{"formula": "AlPdCuZr", "sg": "F4̄3m, #216", "xc": "rev-vdW-DF2", "remark": "doubtful: it includes the strain energy of another functional's geometry", "heat of formation [eV/atom]": -0.60}
{"formula": "AlPSSe3", "sg": "P1", "xc": "HSE06 hybrid DFT", "remark": "doubtful: it includes the strain energy of another functional's geometry", "heat of formation [eV/atom]": -0.51}
{"formula": "Cs2ZrBr3Cl3", "sg": "P1", "xc": "PET-OMAD-S (machine-learned potential)", "heat of formation [eV/atom]": -1.93}
{"formula": "V3Ru", "sg": "Immm", "xc": "RPA@r2SCAN", "heat of formation [eV/atom]": -0.30}
{"formula": "NiPt₂Ta", "sg": "I4/mmm, #139", "xc": "rev-vdW-DF2", "heat of formation [eV/atom]": -0.67}
{"formula": "Zn₂Sc", "sg": "Cmmm, #65", "xc": "PET-MAD-S 1.6 (machine-learned potential)", "heat of formation [eV/atom]": -0.43}
{"formula": "Ag3VTe4", "sg": "P-43m", "xc": "DFT-LDA", "heat of formation [eV/atom]": -0.08}
{"formula": "IrNaS₂", "sg": "P3̄m1, #164", "xc": "rev-vdW-DF2", "heat of formation [eV/atom]": -0.80}
{"formula": "NiRh₂ScB", "sg": "P4/mmm, #123", "xc": "r2SCAN meta-GGA", "heat of formation [eV/atom]": -0.75}
{"formula": "GaNaSeTe", "sg": "I2₁2₁2₁, #24", "xc": "GGA-PBEsol", "heat of formation [eV/atom]": -0.67}
{"formula": "AlLa₂Ge", "sg": "Amm2, #38", "xc": "DFT-LDA", "remark": "doubtful: it includes the strain energy of another functional's geometry", "heat of formation [eV/atom]": -0.64}
{"formula": "Zn₅MgS₂Se₂Te₂", "sg": "C2, #5", "xc": "HSE06 hybrid DFT", "heat of formation [eV/atom]": -0.88}